Q: What does DFT-PBEsol give for CoPtF6 [P-31c]?
A: The theoretical widest gap near the Fermi level is 0.249 eV and the theoretical gap between filled and empty levels is 0.249 eV.

Task: estimate the DFT-PBEsol result for a (101)-oriented surface of Mo2VB2 [P4/mbm] (slab thickness = 9.6 Å).
Answer: work function 4.02 eV

Task: estimate the DFT-r2SCAN result for a (110)-oriented film of CdSiSb2 (thickness ≈ 9 Å, indices referred to the ordered cell, Bi substituted for the outermost Sb).
Answer: ionization potential 4.55 eV

Q: What does r2SCAN+rVV10 give for a neutral gallium-on-indium antisite (site 1 of 4) in Ga2In2Se3Te [P3m1] (48-atom supercell, referenced to the pure elements)?
A: The formation energy is -0.03 eV.

Q: What does DFT-r2SCAN give for Ba2CaAlGaP4 [Cm]?
A: The volume is 25.1 Å³ per atom.

Task: estimate the HISS result for substitutional tin on the tellurium site in 1T-PtTe2 (doped with 8.33% tin).
Answer: density of states within about 0.4 eV of the Fermi level 0.194 states/eV per atom

Q: What does EAM (force field) give for CuAg3 [P-6m2]?
A: The elastic constant C44 is 29.51 GPa, the Poisson's ratio (Hill average) is 0.360, the longitudinal speed of sound in a polycrystal is 4.037 km/s, the transverse speed of sound in a polycrystal is 1.887 km/s and the elastic Debye temperature is 251.9 K.

Q: What does DFT-r2SCAN give for the (11-20) surface of Co2Ni2InSb [P-6m2] (6.4 Å film) (remark: not the ground state)?
A: The work function is 4.62 eV.

Q: What does DFT-HSE06 give for BaSrCuAsO [Pm]?
A: The volume is 23.0 Å³ per atom.

Q: What does MACE-MPA-0 (machine-learned potential) give for AuCo2V2 [P4/mbm] (remark: without LO-TO splitting)?
A: The highest zone-center phonon frequency is 249 cm⁻¹.

Q: What does DFT (LDA) give for a neutral magnesium-on-hafnium antisite (site 1 of 2) in Hf4MgS8 [C2/m] (26-atom supercell, referenced to the pure elements) (remark: doubtful: it includes the strain energy of another functional's geometry)?
A: The formation energy is 0.98 eV.

Q: What does TM give for a (010)-oriented surface of TaTlSe3 [Pnma] (slab thickness = 7.2 Å)?
A: The electron affinity is 3.87 eV.

Q: What does WC give for the (101) surface of AuGaSe2 [I-42m] (5.1 Å film) (remark: doubtful: it includes the strain energy of another functional's geometry)?
A: The surface energy is 0.34 J/m².

Q: What does DFT-PBEsol give for the (010) surface of PtSeTe [C2/m] (4.0 Å film)?
A: The work function is 4.27 eV.

Q: What does DFT-PBEsol give for a (100)-oriented surface of CdAgCsTe2 [I-4m2] (slab thickness = 4.6 Å)?
A: The theoretical band gap is 1.18 eV.

Q: What does DFT-HSE06 give for substitutional tin on the indium site (next to 2 As and 2 P) in Ga4In2P3As3 [P1] (on 1 of 4 sublattice sites)?
A: The theoretical widest gap near the Fermi level is 0.975 eV and the theoretical gap between filled and empty levels is 0.000 eV.